When K$_3$Au$_3$Sb$_2$ (R$\bar{3}$m) (uniaxial [0001] strain of +1.5%) is calculated with PET-OMat-S (machine-learned potential), the minimum optical phonon frequency ω$_{min}$ at the Γ point (imaginary modes negative) is 24.38 cm⁻¹.